{"formula": "NaMoSO", "sg": "#160", "case": "(0001) in-plane biaxial strain of +1%", "xc": "r2SCAN+D3(BJ)-ATM", "mean density of states in a window of roughly ±0.2 eV centred on EF [states/eV per atom]": 0.402, "average Fermi velocity [10⁵ m/s]": 4.672, "E_strained − E_unstrained [meV per atom]": 1.816, "mean biaxial stress (tension positive) [GPa]": 2.146}
{"formula": "Ca2MoFeSi2", "sg": "#115", "case": "at 1.5 gigapascals", "xc": "optB88-vdW", "mean density of states in a window of roughly ±0.2 eV centred on EF [states/eV per atom]": 0.679, "spin polarization P close to the Fermi level [%]": 25.83, "largest atomic spin magnetic moment [μ_B]": 2.039}
{"formula": "CaNiGeH", "sg": "#129", "case": "(100) in-plane biaxial strain of +0.5%", "xc": "LDA", "mean density of states in a window of roughly ±0.2 eV centred on EF [states/eV per atom]": 0.357}
{"formula": "Co2PBr", "sg": "#187", "case": "(0001) in-plane biaxial strain of -1.5%", "xc": "r2SCAN", "remark": "doubtful", "mean density of states in a window of roughly ±0.2 eV centred on EF [states/eV per atom]": 0.312}
{"formula": "AlNi", "sg": "#123", "case": "in the unit cell of AlCu", "xc": "r2SCAN", "mean density of states in a window of roughly ±0.2 eV centred on EF [states/eV per atom]": 0.491, "average Fermi velocity [10⁵ m/s]": 6.417, "G_VRH [GPa]": 55.16, "polycrystalline Young's modulus (Hill) [GPa]": 141.8, "C11 [GPa]": 182.1, "C12 [GPa]": 69.53, "lab value": "unstrained AlNi (B2, Pm-3m): shear modulus = 71.5 GPa (298 K), Young's modulus = 206 GPa"}
{"formula": "CuO", "sg": "Fm-3m", "xc": "AM05", "mean density of states in a window of roughly ±0.2 eV centred on EF [states/eV per atom]": 0.716, "average Fermi velocity [10⁵ m/s]": 4.715}
{"formula": "TaSnSe4", "sg": "#164", "xc": "r2SCAN+rVV10", "mean density of states in a window of roughly ±0.2 eV centred on EF [states/eV per atom]": 0.350}
{"formula": "TiTaSi2", "sg": "#187", "case": "under uniaxial strain of +1.2% in the [001] direction", "xc": "LDA (VWN)", "mean density of states in a window of roughly ±0.2 eV centred on EF [states/eV per atom]": 0.443, "average Fermi velocity [10⁵ m/s]": 6.222}
{"formula": "NbWS2Se2", "case": "two-dimensional (2D) nanosheet", "xc": "MS2", "mean density of states in a window of roughly ±0.2 eV centred on EF [states/eV per atom]": 0.488}
{"formula": "Ba2CuTe3", "sg": "#174", "xc": "PBE", "mean density of states in a window of roughly ±0.2 eV centred on EF [states/eV per atom]": 0.958}
{"formula": "TlGaTe2", "sg": "#187", "xc": "vdW-DF", "mean density of states in a window of roughly ±0.2 eV centred on EF [states/eV per atom]": 0.096}
{"formula": "SrSnCSe", "sg": "#160", "case": "at 2 gigapascals", "xc": "optB88-vdW", "remark": "doubtful", "mean density of states in a window of roughly ±0.2 eV centred on EF [states/eV per atom]": 0.342}